DFT (r2SCAN) predicts that CuInHfSe2S (Cmcm) has a shortest Cu–S bond length of 2.32 Å, a shortest Cu–Se bond length of 2.41 Å, a shortest Hf–S bond length of 2.59 Å and a shortest In–S bond length of 3.14 Å.

r²SCAN+U gives CaW₂O₆ (C2/m) a shortest W–O bond length of 1.89 Å and a shortest Ca–O bond length of 2.37 Å.

DFT (r2SCAN) predicts that CaAg₂Ga₂ (P4/nmm) has a shortest Ag–Ga bond length of 2.53 Å and a shortest Ca–Ag bond length of 3.27 Å.

DFT (r2SCAN) gives Zr₂RhAl (Amm2) a shortest Rh–Al bond length of 2.69 Å and a shortest Zr–Rh bond length of 2.76 Å.

r²SCAN+U predicts that Nd₂ZnMnO₆ (C2/m) has a shortest Mn–O bond length of 1.89 Å, a shortest Zn–O bond length of 2.04 Å and a shortest Nd–O bond length of 2.35 Å.

r²SCAN+rVV10 predicts that BaP2S6 (C2/c) has a shortest P–S bond length of 1.95 Å and a shortest Ba–S bond length of 3.21 Å.

DFT (r2SCAN) gives Nb6Al7 (R-3m) a shortest Nb–Nb distance of 2.47 Å, a shortest Al–Al distance of 2.55 Å and a shortest Nb–Al bond length of 2.84 Å.

DFT (r2SCAN) gives GdAlCO (R-3m) a shortest Al–O bond length of 1.81 Å, a shortest Al–C bond length of 2.13 Å, a shortest Gd–O bond length of 2.29 Å and a shortest Gd–C bond length of 2.60 Å.